Calculated properties

The (As_Te + P_Te) complex in cadmium telluride (CdTe) (charge +2, C1 symmetry, local vibrational mode: the 2nd highest of 5 found about its light atoms, mainly a stretch of Cd-P) was studied in HSE06 at r²SCAN's lattice (remark: the defect has a further local mode, which wasn't calculated), where its ω_harm (64-site cell, 1 k-point) equals 325 cm-1.
The band of the antisymmetric C-H stretch of CH3 bonded to two Al (the lower in wavenumber of 2 such; one mode per cell) at the reacting site after the step O-SiMe3* + Al2Me6 → O-Al2Me5* + SiMe4 (earlier: SiMe3(NMe2) binds at O-H and loses NMe2 as HNMe2) on α-cristobalite SiO2(101) with 4.9 single silanols per nm² (1.6 nm² cell) was studied in r²SCAN+rVV10 (remark: such values missed their lab check in r2SCAN+rVV10; the product may have lower forms), where its harm. freq. equals 3096 cm-1, its anharmonic wavenumber estimated from a Morse potential equals 2970 cm-1 and its harmonic vibrational frequency upon H-to-D isotopic substitution equals 2293 cm-1.
Al on Ga's site in wurtzite GaN (space group P63mc) (charge 0, C3v symmetry, local vibrational mode: the 2nd highest of 2, in a phonon gap) was studied in PBEsol at r²SCAN's lattice (remark: its lab check passed, but had no case like this), where its harm. freq. equals 376 cm-1.
Within HSE06 at r²SCAN's lattice, the (H_i + H_i) complex in α-tin monoxide (charge 0, C4v symmetry, local vibrational mode: the 2nd highest of 3, mainly a rattling of the whole H2 molecule) (remark: rough, as the stretch pulls hard on its neighbours) is found to have a harm. freq. of 868 cm-1.